ZrTi<sub>2</sub>Nb<sub>2</sub>N<sub>5</sub> in R3m, -3.6% [0001] uniaxial strain, lateral dimensions fixed | r2SCAN | strain energy E<sub>s</sub>: 20.12 meV atom⁻¹ | uniaxial stress σ (positive in tension): -17.02 GPa
Fe<sub>5</sub>Pt<sub>2</sub> in C2/m | PBE | magnetic moment per atom: 2.0 μB/atom
Ta2NbN3 in P-6 | PBE | E<sub>form</sub>: -1.2 eV per atom
cubic indium monophosphide in F-43m, (001) in-plane biaxial strain of -2% | LDA | wavenumber of the lowest-lying optical phonon at the Brillouin zone centre (negative if imaginary): 312.5 1/cm